compound & case & theory & remark & result \\
\hline
decomposition of surface-bound SiCl4 to surface-bound SiCl3 and Cl on Si-terminated CoSi2(111) bearing an EtCp precoverage of 3.4 per nm² & cell cross-section 1.49 nm^2 & harmonic transition-state theory on RPBE//rev-vdW-DF2 & the layer has a lower arrangement that the search missed; the barrier may be too low, as DFT didn't follow the whole path; may be too fast, as any rise to the separated fragments isn't counted; the reactant is unbound in this method, so this means little & 200 °C forward rate constant, log10(k/s⁻¹) -13.7; 300 °C forward rate constant, log10(k/s⁻¹) -9.0; 400 °C forward rate constant, log10(k/s⁻¹) -5.8 \\
H2O_ads + F_ads → HF_ads + OH_ads on mixed Al/Cu-terminated θ-CuAl2(101) & - & harmonic transition-state theory on r²SCAN+rVV10//rev-vdW-DF2 & the same calculation in rev-vdW-DF2 missed its lab check on barriers; a lower minimum lies just before the saddle & log10 of the forward rate constant in s⁻¹ at 200 °C, per site at unit coverages 5.9; log10 of the forward rate constant in s⁻¹ at 300 °C, per site at unit coverages 7.3; log10 of the forward rate constant in s⁻¹ at 400 °C, per site at unit coverages 8.3 \\
reaction AlH(dmap)* → Al(dmap)* + H* on Al-terminated Ni2Al3(10-11) & dmap: 1-dimethylamino-2-propoxide & harmonic transition-state theory on rev-vdW-DF2 & this method missed its lab check on barriers & 200 °C forward rate constant, log10(k/s⁻¹) 8.3; 300 °C forward rate constant, log10(k/s⁻¹) 9.2; 400 °C forward rate constant, log10(k/s⁻¹) 9.8; log10 of the reverse rate coefficient in s⁻¹ per surface site at 300 °C, for unit coverages of the reacting species 8.7 \\
reaction MoCp2Cl2* + Zn* → MoCp2Cl* + ZnCl* on Mo(110) precovered with 14.3 Zn per nm² & cell cross-section 1.75 nm^2 & harmonic transition-state theory on r²SCAN+rVV10//rev-vdW-DF2 & the same calculation in rev-vdW-DF2 missed its lab check on clean surfaces' barriers; the path may rise further; only an estimate, as no saddle converged; may be too fast, as any rise to the separated fragments isn't counted & log10 of the forward rate constant in s⁻¹ at 200 °C, per site at unit coverages 9.4; log10 of the forward rate constant in s⁻¹ at 300 °C, per site at unit coverages 9.9; log10 of the forward rate constant in s⁻¹ at 400 °C, per site at unit coverages 10.3 \\
the reaction CH3C(O)2CHC(CH2)O* → CH3C(O)2CHC(CH)O* + H* on Rh(100) & - & harmonic transition-state theory on optB88-vdW//rev-vdW-DF2 & the same calculation in rev-vdW-DF2 missed its lab check on barriers & 200 °C forward rate constant, log10(k/s⁻¹) 5.2; 300 °C forward rate constant, log10(k/s⁻¹) 6.6; 400 °C forward rate constant, log10(k/s⁻¹) 7.6; log10 of the reverse rate coefficient in s⁻¹ per surface site at 300 °C, for unit coverages of the reacting species 8.1 \\
the reaction cyclo[CH2CH2CH2CHCH]* → cyclo[CH2CH2CHCHCH]* + H* on Pt(111) & - & harmonic transition-state theory on RPBE//rev-vdW-DF2 & - & 200 °C forward rate constant, log10(k/s⁻¹) 4.9; 300 °C forward rate constant, log10(k/s⁻¹) 6.4; 400 °C forward rate constant, log10(k/s⁻¹) 7.5; log10 of the reverse rate coefficient in s⁻¹ per surface site at 300 °C, for unit coverages of the reacting species 5.5; log10 of the probability of reaction per surface impingement from the gas at 300 °C -8.7 \\
the reaction CH3NH* → CH3* + NH* on Al-terminated D023-ZrAl3(110) & - & harmonic transition-state theory on rev-vdW-DF2 & this method missed its lab check on barriers & 200 °C forward rate constant, log10(k/s⁻¹) -7.4; 300 °C forward rate constant, log10(k/s⁻¹) -3.6; 400 °C forward rate constant, log10(k/s⁻¹) -1.0; log10 of the reverse rate coefficient in s⁻¹ per surface site at 300 °C, for unit coverages of the reacting species -7.3 \\
NbF5* ⟶ NbF4* + F* on a 13.7 nm⁻² F-precovered, Si-terminated NbSi2(10-12) surface & cell cross-section 1.53 nm^2 & harmonic transition-state theory on RPBE//rev-vdW-DF2 & the surface itself rearranges; an adsorbed state may be short-lived; it may split as it lands; the layer rearranges into a higher form than its reference, and a lower one may exist; may include a further rebuilding of the surface; no saddle, and the path may rise further; may be too fast, as any rise to the separated fragments isn't counted; the reactant is unbound in this method, so this means little & 200 °C forward rate constant, log10(k/s⁻¹) -37.2; 300 °C forward rate constant, log10(k/s⁻¹) -29.0; 400 °C forward rate constant, log10(k/s⁻¹) -23.3 \\